First-principles data

[r²SCAN] tetragonal tantalum niobium carbide TaNb2C3(001) slab in I4/mmm, 13.5 Å film: work function = 3.51 eV
[r²SCAN+rVV10] hcp Cd(10-10) slab, 10.2 Å film: work function = 4.28 eV; vs observed: Cd (P63/mmc): work function = 4.1 eV (value at 0 K)
[LDA] half-Heusler TiPtGe(110) slab, 6.3 Å film: work function = 4.58 eV
[PBEsol] Ru2SnSeS2 in Pc, (010) surface, 12.0 Å film: work function = 4.39 eV
[r²SCAN+D3(BJ)-ATM] hexagonal molybdenum nitride MoN(10-10) slab in P6_3/mmc, 4.9 Å film: work function = 4.48 eV; vs observed: MoN (phase not stated): work function = 5.33 eV (capacitor top electrode material)
[LDA] trigonal Pt2 S1 Se1 Te2 in P3m1, 2D sheet, 3 layers (remark: doubtful): work function = 5.27 eV
[rSCAN] Li3Au in Fm-3m, (110) surface, 13.2 Å film: work function = 3.22 eV
[PBE] trigonal C1 Ge1 Sn2(11-20) slab in P3m1, 5.9 Å film: work function = 4.09 eV
[PBE] Cu3Au-type VPt3(111) slab, 8.9 Å film: work function = 5.21 eV
[PBEsol] Mo1 S1 Se1, 2D sheet: work function = 5.39 eV
[PBE] monoclinic Ir-Cu compound IrCu5(100) slab in C2/m, 18.8 Å film: work function = 4.96 eV
[WC] HfVO4 in P-421m, (100) surface, 4.7 Å film: work function = 4.65 eV
[r²SCAN] orthorhombic cobalt nickel boride CoNiB(010) slab in Ima2, 4.9 Å film (remark: doubtful): work function = 4.17 eV
[PBEsol] monoclinic tungsten molybdenum silicide WMoSi4(100) slab in C2/m, 11.7 Å film: work function = 4.50 eV
[r²SCAN] rhombohedral Ti-Nb-Ru-Al compound TiNbRu4Al2(10-10) slab in R-3m, 3.7 Å film: work function = 4.23 eV
[PBEsol] rhombohedral tin phosphide SnP3(10-11) slab in R-3m, 16.3 Å film: work function = 4.54 eV
[PBE] Rh-Pd compound RhPd2, thin (0001)-oriented layer, about 14 Å thick ({111} on the underlying cubic axes), with Cu for the outermost Pd: work function = 4.62 eV
[PBEsol] cubic Ti-Nb-Ru compound TiNbRu2(110) slab in Fm-3m, 4.4 Å film: work function = 4.40 eV
[r²SCAN] HfTi2 in C2/m, (100) surface, 9.7 Å film: work function = 4.39 eV
[LDA] GeBi2I2 in R-3m, sheet, 1 layer: work function = 5.02 eV
[PBE] orthorhombic Ti-Mo compound TiMo4(010) slab in Fmmm, 4.5 Å film: work function = 4.49 eV
[PBE] CrWB2 in Amm2, (010) surface, 6.1 Å film (remark: doubtful): work function = 4.65 eV
[WC] cubic Mn-Al compound MnAl12(001) slab in Im-3, 3.7 Å film: work function = 4.06 eV
[PBE+D3(BJ)] monoclinic S2 Se2 Sn1 Zr1 in P2/m, 2D sheet, 1 layer: work function = 5.91 eV
[PBEsol] Ba2SrSi6 in C2/m, (010) surface, 6.0 Å film: work function = 3.44 eV
[PBEsol] palladium tantalum selenide PdTa2Se5, V_Pd⁰ defect in a sheet, 32-atom cell: work function = 5.16 eV
[PBE+D3(BJ)] Ca2CuO2Br2 in I4/mmm, sheet, 3 layers: work function = 5.48 eV
[WC] orthorhombic Ti-W compound TiW(010) slab in Cmmm, 6.8 Å film: work function = 4.78 eV
[PBE] orthorhombic hafnium platinum germanide HfPtGe2(100) slab in Pmn2_1, 7.7 Å film: work function = 4.35 eV
[rSCAN] rhodium germanide RhGe, thin (001)-oriented layer, about 10 Å thick: work function = 4.66 eV
[PBEsol] AuGa in Pnma, (001) surface, 12.6 Å film: work function = 4.31 eV
[r²SCAN] tetragonal strontium gold silicide SrAuSi3(100) slab in I4mm, 8.8 Å film: work function = 3.73 eV